Calculated properties

Formula	Case	Theory	Remark	Minimum adsorbate–substrate bond length d(Cl–Ru) [Å]	Largest Cl(adsorbate)–Ru(surface) bond distance [Å]	z coordinate relative to the highest non-hydrogen atom of the slab without adsorbate [Å]
0.25 ML O(hcp)/Ru(0001)-(2×2)	Cl atom (bonded to 3 Ru of the surface) of reacted SiMe2Cl2 (split into C2H6ClSi (on O and Ru) and Cl (on Ru)), coverage 0.99 per nm²	r2SCAN+rVV10	other products may be lower	2.45	2.56	0.8